Simulation summary

Crystal	Case	Theory	Smallest bonded Ta–Ta distance [Å]	Longest Ta-Ta bond distance [Å]
uncovered (110) face of tantalum	surface Ta atom (bonded to 10 Ta; level with the surface's top heavy atom; one of 16 alike)	r2SCAN+rVV10	2.78	3.29